DFT results

| compound | symmetry | method | remark | result |
|---|---|---|---|---|
| Cu₂Mg₂Sr₃As₄ | P-3m1 | r2SCAN meta-GGA | - | largest phonon frequency in the Brillouin zone 326 cm-1; highest LO phonon frequency at Γ 302 cm-1; average phonon frequency 153 cm-1; first-moment Debye temperature 293 K; largest gap in the phonon spectrum 17 cm-1; vibrational zero-point energy 28.4 meV/atom |
| CaCu3Ru4O12 | Im-3 | r2SCAN meta-GGA | may be too low, without LO-TO splitting | largest phonon frequency in the Brillouin zone 634 cm-1 |
| HgCu₂SiSeS₃ | Cm | r2SCAN meta-GGA | - | largest phonon frequency in the Brillouin zone 511 cm-1; highest LO phonon frequency at Γ 509 cm-1; average phonon frequency 202 cm-1; first-moment Debye temperature 388 K; largest gap in the phonon spectrum 88 cm-1; vibrational zero-point energy 37.6 meV/atom |
| CrZrSi | Pnma | r2SCAN meta-GGA | - | largest phonon frequency in the Brillouin zone 377 cm-1; average phonon frequency 231 cm-1; first-moment Debye temperature 443 K; largest gap in the phonon spectrum 48 cm-1; vibrational zero-point energy 43.0 meV/atom; gravimetric heat capacity at constant volume (298 K) 0.390 J g⁻¹ K⁻¹ |